Simulation summary

Task: estimate the PBEsol on HSE06 geometries result for a Mo(Si) center in beta-SiC (3C polytype, charge 0, spin 1, about Td symmetry, nucleus: Si with 4 C at 1.89 Å, 4.36 Å from the atom with the most spin, mean of 6 alike).
Answer: N↑ − N↓ in the atom's Voronoi cell 0.001 electrons

Task: estimate the r2SCAN+rVV10 result for a gain peak (mostly the umbrella of CH3 bonded to Si) in the infrared difference spectrum (after less before, reacting groups only, field normal to the surface, 20 cm-1 line width) of the step SiH3CH3(g) → SiH3* + CH3* (at two bonded surface atoms (bare Si and bare Si)) on Si(110) covered with hydrogen except at the reacting site (1.3 nm² cell) (remark: not checked against measurements; the product may have lower forms).
Answer: gain in integrated IR intensity per cell, taken as that of one line of matching height 5.1 km/mol

Task: estimate the DFT (PBEsol) result for the band of the antisymmetric C-H stretch of CH3 bonded to N (the 3rd highest in wavenumber of 3 such; 2 modes per cell) at the reacting site after the step SiMe2(NMe2)2 → SiMe2(NMe2)* + NMe2* on clean monoclinic HfO2(-111) surface (1.3 nm² cell) (remark: such values missed their lab check in r2SCAN+rVV10; the product may have lower forms).
Answer: intensity-weighted centroid of the harmonic frequencies 2861 cm^-1

Q: What does optB88-vdW//rev-vdW-DF2 give for OH adsorbed on the Ir(211) surface with 1.6 preadsorbed EtCp ligands per nm² (1.82 nm² cell) (remark: the same calculation in rev-vdW-DF2 missed its lab check on clean surfaces)?
A: The E_f (vs. H2O(g), H2(g)) is -0.64 eV.